Task: estimate the r2SCAN+rVV10 result for the etch step (*Si)3Si• + SF4(g) → (*Si)3SiF + SF3(g) (the dangling bond taking F from SF4) on Si(111) with one F on each top Si atom (1.15 nm² surface cell).
Answer: zero-point correction to the activation barrier (from the adsorbed state) -0.03 eV, zero-point correction to the transition-state energy (relative to the separated reactants) -0.02 eV, zero-point correction to the adsorption energy before reaction 0.01 eV and zero-point correction to the reaction energy (from the separated reactants to the separated products) -0.04 eV

Q: What does r2SCAN+rVV10 give for the reaction O-HfCl2(OH)* + H2O → O-HfCl(OH)2* + HCl (co-reactant's ligand exchange; following O-H* + HfCl4 → O-HfCl3* + HCl and then O-HfCl3* + H2O → O-HfCl2(OH)* + HCl; the grafted Hf is bonded to one O and one OH of the surface) on silanol-terminated SiO2(101) in the α-cristobalite structure, α_OH = 4.9 OH/nm² (single silanols only) (1.63 nm² surface cell)?
A: The zero-point correction to the activation barrier (from the adsorbed state) is -0.16 eV, the zero-point correction to the transition-state energy (relative to the separated reactants) is -0.07 eV, the zero-point correction to the adsorption energy before reaction is 0.10 eV and the zero-point correction to the reaction energy (from the separated reactants to the separated products) is -0.09 eV.

Task: estimate the r2SCAN+rVV10 result for the etch step (*Si)2GeF2 + HF(g) → (*Si)GeF3 + *SiH (HF breaking the Ge-Si back bond; once the site has reacted with 1 F2) on Si0.5Ge0.5(100)-(2×1), with one F on each dimer atom (site with one Ge atom initially bonded to two F (1.72, 1.77 Å) and two Si (2.39, 2.40 Å), 1.22 nm² surface cell) (remark: one random arrangement of the alloy).
Answer: zero-point correction to the activation barrier (from the adsorbed state) -0.14 eV, zero-point correction to the transition-state energy (relative to the separated reactants) -0.07 eV, zero-point correction to the adsorption energy before reaction 0.08 eV and zero-point correction to the reaction energy (from the separated reactants to the product) 0.02 eV